Computed values

According to SOGGA, the (100) surface of GeInTe3 (space group P21/m) (11.1 Å slab) has a N(E) within ~0.2 eV of EF of 0.398 states/eV per atom.

At the vdW-DF3-opt2 level, the (001) surface of Pd2Te (space group I4/mmm) (4.1 Å slab) (remark: doubtful) shows a N(E) within ~0.2 eV of EF of 0.482 states/eV per atom.

At the DFT-PBEsol level, the (0001) surface of C2Nb3 (space group R-3c) (7.5 Å slab) shows a N(E) within ~0.2 eV of EF of 0.753 states/eV per atom.

According to BEEF-vdW, the (100) surface of CaGe2PtZn (space group I-4m2) (8.3 Å slab) has a N(E) within ~0.2 eV of EF of 0.432 states/eV per atom.

At the DFT (r2SCAN) level, the (10-10) surface of In3La3RhSn2 (space group P-62m) (6.6 Å slab) shows a N(E) within ~0.2 eV of EF of 0.654 states/eV per atom.

According to hybrid DFT (HSE06), the (110) surface of Co2Ir3W (space group C2/m) (7.6 Å slab) has a N(E) within ~0.2 eV of EF of 0.482 states/eV per atom, a spin polarization P close to the Fermi level of -8.42 % and a maximum atom-resolved spin moment of 2.486 μB.

According to HISS+SOC, the (100) surface of BaInGa2Ge (space group C2) (7.2 Å film) (remark: doubtful) has a N(E) within ~0.2 eV of EF of 0.226 states/eV per atom.

According to HISS+SOC, B2BaRh2 (space group I4/mmm) has a N(E) within ~0.2 eV of EF of 0.159 states/eV per atom.

At the WC level, the (0001) surface of Fe4Mn (space group R-3m) (12.1 Å slab) shows a N(E) within ~0.2 eV of EF of 1.149 states/eV per atom, a spin polarization P close to the Fermi level of 20.69 % and a maximum atom-resolved spin moment of 2.837 μB.

According to HISS, the (100) surface of Ga2HfTi2 (space group P4/mbm) (14.4 Å slab) has a N(E) within ~0.2 eV of EF of 0.712 states/eV per atom.

At the r2SCAN+SOC level, the (10-11) surface of AlSi2Y (space group P-3m1) (13.5 Å slab) (remark: doubtful) shows a N(E) within ~0.2 eV of EF of 0.415 states/eV per atom.

According to DFT-PBEsol, the (100) surface of Fe5Ga (space group C2/m) (10.3 Å slab) has a N(E) within ~0.2 eV of EF of 0.877 states/eV per atom, a spin polarization P close to the Fermi level of -23.14 % and a maximum atom-resolved spin moment of 2.623 μB.

At the DFT (r2SCAN) level, the (101) surface of CuGa4Y5 (space group P4/mmm) (3.4 Å slab) shows a N(E) within ~0.2 eV of EF of 1.000 states/eV per atom.

At the DFT (r2SCAN) level, the (110) surface of FeRuScZr (space group F-43m) (11.1 Å slab) shows a N(E) within ~0.2 eV of EF of 0.810 states/eV per atom, a spin polarization P close to the Fermi level of -31.00 % and a maximum atom-resolved spin moment of 2.549 μB.

At the DFT-PBEsol level, the (100) surface of SiTiZr (space group P4/nmm) (3.8 Å slab) shows a N(E) within ~0.2 eV of EF of 1.534 states/eV per atom.

At the DFT (LDA) level, the (11-20) surface of BaCuSi (space group P-6m2) (10.3 Å slab) shows a N(E) within ~0.2 eV of EF of 0.769 states/eV per atom.